Computed values

Compound, Symmetry, Method, Density [g/cm³], Energy above competing phases [meV/atom], Cohesive energy [eV/atom], States at Fermi level [per eV per atom]
Zr5PS4, Immm, r2SCAN, 5.60, 207, 5.96, 0.49